amorphous InGaZnO₄, Zn atom (bonded to 4 O; to 5 O without the defect; 2.20 Å from the defect) at an O vacancy (charge +2; the missing O was bonded to 1 In, 1 Ga and 2 Zn; nearest metals Zn at 2.2 Å, Zn at 2.4 Å, In at 2.4 Å, Ga at 3.0 Å and In at 3.6 Å) by DFT-r2SCAN (remark: not checked against measurements; a learned potential made the glass; includes a lasting rearrangement of the glass; without the cell's charged background, about 0.2 eV higher per unit of positive charge; with the core hole its sign may differ) => initial-state Zn 1s binding-energy shift (relative to its element's mean in the defect-free film) 0.35 eV, initial-state Zn 1s binding-energy shift (relative to the same atom without the defect) 0.32 eV
diamond cubic Si (Fd3̄m), complex of Cr at an interstitial site and substitutional Al, charge +1, spin 2, about Cs symmetry, nucleus: Si with 3 Si at 2.34 to 2.39 Å, 1 Al at 2.47 Å and 1 Cr at 2.75 Å, 2.75 Å from the atom with the most spin by DD-PBE0 on HSE06 geometries (remark: the isotropic part lacks core polarization) => isotropic ²⁹Si hyperfine coupling a -2.52 MHz, axial ²⁹Si hyperfine coupling b (A∥ = a + 2b) -2.34 MHz